Within r2SCAN's bands fitted to HSE06's (with spin-orbit coupling), InGa$_{12}$AlN$_{14}$ (space group Pmm2, No. 25) (temperature: 300, bands: hse06, carriers: holes, doping: 19) is found to have a band gap used in the calculation (HSE06 with spin-orbit coupling) of 2.54 eV. Within r2SCAN's bands fitted to HSE06's (with spin-orbit coupling), AgAs2 (space group Pca21) is found to have a band gap used in the calculation (HSE06 with spin-orbit coupling) of 1.02 eV. Within r2SCAN's bands fitted to HSE06's (with spin-orbit coupling), In4Ga4GeSiTe8 (space group P-4) (temperature: 600, bands: hse06, carriers: electrons, doping: 19) is found to have a band gap used in the calculation (HSE06 with spin-orbit coupling) of 1.36 eV. NbP$_{2}$S$_{8}$ (space group P$\bar{4}$n2, No. 118) was studied in r2SCAN's bands fitted to HSE06's (with spin-orbit coupling), where its band gap used in the calculation (HSE06 with spin-orbit coupling) equals 2.52 eV. AuAsTe (space group C2/c, No. 15) (temperature: 600, bands: hse06, carriers: holes, doping: 19) was studied in r2SCAN's bands fitted to HSE06's (with spin-orbit coupling), where its band gap used in the calculation (HSE06 with spin-orbit coupling) equals 0.59 eV. Within r2SCAN's bands fitted to HSE06's (with spin-orbit coupling), CsSn3BiSb2 (space group Pnma) (temperature: 900, bands: hse06, carriers: electrons, doping: 19) is found to have a band gap used in the calculation (HSE06 with spin-orbit coupling) of 0.69 eV. Within r2SCAN's bands fitted to HSE06's (with spin-orbit coupling), CuGa$_{3}$P$_{2}$Se$_{2}$ (space group P$\bar{4}$m2, No. 115) is found to have a band gap used in the calculation (HSE06 with spin-orbit coupling) of 1.53 eV. Y$_{3}$AgCuAuTe$_{6}$ (space group P3m1, No. 156) was studied in r2SCAN's bands fitted to HSE06's (with spin-orbit coupling), where its band gap used in the calculation (HSE06 with spin-orbit coupling) equals 0.68 eV. Within r2SCAN's bands fitted to HSE06's (with spin-orbit coupling), LiTiRhSi (space group F-43m) (temperature: 900, bands: hse06, carriers: holes, doping: 19) is found to have a band gap used in the calculation (HSE06 with spin-orbit coupling) of 1.81 eV. Within r2SCAN's bands fitted to HSE06's (with spin-orbit coupling), Cd$_{2}$ZnAs$_{6}$ (space group F222, No. 22) (temperature: 900, bands: hse06, carriers: holes, doping: 19) is found to have a band gap used in the calculation (HSE06 with spin-orbit coupling) of 0.96 eV. Within r2SCAN's bands fitted to HSE06's (with spin-orbit coupling), AgAuSiSe$_{3}$ (space group Cc, No. 9) (temperature: 600, bands: hse06, carriers: electrons, doping: 19) is found to have a band gap used in the calculation (HSE06 with spin-orbit coupling) of 2.40 eV. Ba$_{2}$AgP (space group Fm$\bar{3}$m, No. 225) (temperature: 600, bands: hse06, carriers: holes, doping: 19) was studied in r2SCAN's bands fitted to HSE06's (with spin-orbit coupling), where its band gap used in the calculation (HSE06 with spin-orbit coupling) equals 0.60 eV. Within r2SCAN's bands fitted to HSE06's (with spin-orbit coupling), CuZn$_{2}$Au$_{3}$Si$_{2}$Te$_{8}$ (space group P$\bar{4}$, No. 81) (temperature: 600, bands: hse06, carriers: holes, doping: 19) is found to have a band gap used in the calculation (HSE06 with spin-orbit coupling) of 0.74 eV. Within r2SCAN's bands fitted to HSE06's (with spin-orbit coupling), Cs2PdI2Cl4 (space group I4/mmm) is found to have a band gap used in the calculation (HSE06 with spin-orbit coupling) of 1.30 eV. Na$_{2}$CuSb (space group Cmcm, No. 63) (temperature: 600, bands: hse06, carriers: holes, doping: 19) was studied in r2SCAN's bands fitted to HSE06's (with spin-orbit coupling), where its band gap used in the calculation (HSE06 with spin-orbit coupling) equals 0.95 eV. Within r2SCAN's bands fitted to HSE06's (with spin-orbit coupling), As$_{2}$Te$_{2}$Se (space group P2$_{1}$/c, No. 14) (temperature: 600, bands: hse06, carriers: electrons, doping: 19) is found to have a band gap used in the calculation (HSE06 with spin-orbit coupling) of 1.08 eV. Na$_{2}$Ni$_{3}$O$_{7}$ (space group P$\bar{1}$, No. 2) (temperature: 600, bands: hse06, carriers: holes, doping: 19) was studied in r2SCAN's bands fitted to HSE06's (with spin-orbit coupling), where its band gap used in the calculation (HSE06 with spin-orbit coupling) equals 2.59 eV. RbSnGe$_{2}$As$_{3}$ (space group Pnma, No. 62) (temperature: 300, bands: hse06, carriers: holes, doping: 19) was studied in r2SCAN's bands fitted to HSE06's (with spin-orbit coupling), where its band gap used in the calculation (HSE06 with spin-orbit coupling) equals 1.42 eV. Ag$_{2}$GeTe$_{3}$ (space group Cmc2$_{1}$, No. 36) (temperature: 600, bands: hse06, carriers: holes, doping: 19) was studied in r2SCAN's bands fitted to HSE06's (with spin-orbit coupling), where its band gap used in the calculation (HSE06 with spin-orbit coupling) equals 0.44 eV. Within r2SCAN's bands fitted to HSE06's (with spin-orbit coupling), cubic barium metastannate is found to have a band gap used in the calculation (HSE06 with spin-orbit coupling) of 2.51 eV. NaInSn3Ge2 (space group P21212) (temperature: 300, bands: hse06, carriers: electrons, doping: 19) was studied in r2SCAN's bands fitted to HSE06's (with spin-orbit coupling), where its band gap used in the calculation (HSE06 with spin-orbit coupling) equals 0.39 eV. Ag$_{2}$CdSiTe$_{3}$S (space group Cm, No. 8) was studied in r2SCAN's bands fitted to HSE06's (with spin-orbit coupling), where its band gap used in the calculation (HSE06 with spin-orbit coupling) equals 1.13 eV. ullmannite-type BiIrTe (temperature: 600, bands: hse06, carriers: holes, doping: 19) was studied in r2SCAN's bands fitted to HSE06's (with spin-orbit coupling), where its band gap used in the calculation (HSE06 with spin-orbit coupling) equals 0.90 eV. trirutile zinc antimonate was studied in r2SCAN's bands fitted to HSE06's (with spin-orbit coupling), where its band gap used in the calculation (HSE06 with spin-orbit coupling) equals 2.86 eV. Sn$_{3}$Te$_{2}$Se (space group Pnma, No. 62) (temperature: 900, bands: hse06, carriers: electrons, doping: 19) was studied in r2SCAN's bands fitted to HSE06's (with spin-orbit coupling), where its band gap used in the calculation (HSE06 with spin-orbit coupling) equals 0.39 eV. Within r2SCAN's bands fitted to HSE06's (with spin-orbit coupling), aluminium antimonide (space group P6$_{3}$mc, No. 186) is found to have a band gap used in the calculation (HSE06 with spin-orbit coupling) of 1.49 eV. Within r2SCAN's bands fitted to HSE06's (with spin-orbit coupling), Cu3Au3Ta2Te8 (space group R3m) (temperature: 600, bands: hse06, carriers: holes, doping: 19) is found to have a band gap used in the calculation (HSE06 with spin-orbit coupling) of 1.54 eV. Within r2SCAN's bands fitted to HSE06's (with spin-orbit coupling), Tl$_{2}$CuCdScTe$_{4}$ (space group C2/m, No. 12) is found to have a band gap used in the calculation (HSE06 with spin-orbit coupling) of 0.97 eV. RbCu$_{2}$TaTe$_{4}$ (space group Pma2, No. 28) (temperature: 300, bands: hse06, carriers: electrons, doping: 19) was studied in r2SCAN's bands fitted to HSE06's (with spin-orbit coupling), where its band gap used in the calculation (HSE06 with spin-orbit coupling) equals 1.73 eV. PbSnGeTe$_{3}$ (space group Cm, No. 8) (temperature: 600, bands: hse06, carriers: holes, doping: 19) was studied in r2SCAN's bands fitted to HSE06's (with spin-orbit coupling), where its band gap used in the calculation (HSE06 with spin-orbit coupling) equals 0.40 eV. ordered Ga$_{0.5}$Al$_{0.5}$Te (space group R3m, No. 160) (temperature: 600, bands: hse06, carriers: holes, doping: 19) was studied in r2SCAN's bands fitted to HSE06's (with spin-orbit coupling), where its band gap used in the calculation (HSE06 with spin-orbit coupling) equals 1.26 eV. Within r2SCAN's bands fitted to HSE06's (with spin-orbit coupling), Ag$_{2}$MgGeTe$_{4}$ (space group I$\bar{4}$2m, No. 121) (temperature: 900, bands: hse06, carriers: holes, doping: 19) is found to have a band gap used in the calculation (HSE06 with spin-orbit coupling) of 0.61 eV.